Simulation summary

- tetragonal SnTiPb₂O₆ (I4/m, #87), at a pressure of 8 GPa: revTPSS calculated electronic band gap 2.36 eV
- rhombohedral Zn₄CdS₅ (R3m, #160): PBEsol ΔH_f -0.76 eV per atom
- rhombohedral Mo₃W₅ (R32, #155): EAM (force field) elastic tensor component C44 147.5 GPa, Poisson's ratio (Hill) 0.302, longitudinal wave velocity of the polycrystalline aggregate 5.457 km s⁻¹, transverse sound velocity v_t of the polycrystalline aggregate 2.905 km s⁻¹, Debye temperature (elastic) 378.7 K
- monoclinic Co₃Pt₂PdO₆ (C2/m, #12), (001) in-plane biaxial strain of +2.4%: PET-OMat-S (machine-learned potential) strain energy 12.15 meV per atom, mean in-plane normal stress in the tension-positive convention 7.357 GPa
- InGaP2 (P3m1): r2SCANh calculated smallest direct gap 1.849 eV [experiment: Ga0.5In0.5P (alloy, F-43m): band gap = 1.9 eV (298 K, direct, random alloy (disordered Ga/In))]
- rhombohedral AlGaIn₂O₆ (R3, #146), at a pressure of 8 GPa: SevenNet-0+D3(BJ) (machine-learned potential) cell volume per atom 10.6 A^3/atom
- ottemannite Sn₂S₃, [010], [001] shear strain component = +2.25%: HSE06 calculated electronic band gap 1.09 eV [experiment: unstrained Sn2S3 (Pnma): band gap = 1.1 eV]
- face-centered cubic Ta: PBEsol (remark: doubtful: it includes the strain energy of another functional's geometry) energy relative to bcc 266.6 meV per atom